Simulation summary

ordered RuGe0.25Si0.75 (R3), at 2 GPa
functional: DFT-r2SCAN
minimum optical phonon frequency ω_min at the Γ point (imaginary modes negative): 154.9 cm^-1
mean phonon thermal conductivity κph at a temperature of 300 K: 12.69 W/m-K
lattice thermal conductivity κ⊥ (normal to c) at 300 K: 12.36 W/m-K
lattice thermal conductivity κL along c at 300 K: 13.35 W/m-K
isotropic average of the lattice thermal conductivity tensor at 300 K in the absence of isotopic disorder: 13.12 W/m-K

Pt3Au2 (P-3m1), +1% biaxial strain in the (11-20) plane
functional: DFT-PBEsol
minimum optical phonon frequency ω_min at the Γ point (imaginary modes negative): 23.46 cm^-1

SrCu2 (Fd-3m)
functional: PET-MAD-S 1.6 (machine-learned potential)
minimum optical phonon frequency ω_min at the Γ point (imaginary modes negative): -30.90 cm^-1

rhombohedral BaTiO3, +1.5% uniaxial strain along [11-20]
functional: DFT-PBEsol
minimum optical phonon frequency ω_min at the Γ point (imaginary modes negative): 73.45 cm^-1